First-principles data

1. GaN, substitutional beryllium on the gallium site complexed with substitutional boron on the gallium site, charge 0, spin 1/2, about Cs symmetry, nucleus: Ga with 4 N at 1.92 to 2.01 Å, 2.01 Å from the atom with the most spin, mean of 2 alike: HSE06 (remark: the isotropic part lacks core polarization) gallium-69 contact hyperfine constant -89.7 MHz, ⁶⁹Ga anisotropic hyperfine parameter b (A∥ = a + 2b) -1.46 MHz
2. monoclinic Ga2O3, substitutional zinc on the gallium site complexed with substitutional iron on the gallium site, charge 0, spin 2, on the Ga site with 4 O at a mean 1.84 Å and the Ga site with 6 O at a mean 2.00 Å, about C1 symmetry, nucleus: Ga with 6 O at 1.92 to 2.06 Å, 3.07 Å from the atom with the most spin: PBEsol on HSE06 geometries (remark: the isotropic part lacks core polarization) gallium-69 contact hyperfine constant 12.6 MHz, ⁶⁹Ga anisotropic hyperfine parameter b (A∥ = a + 2b) 1.41 MHz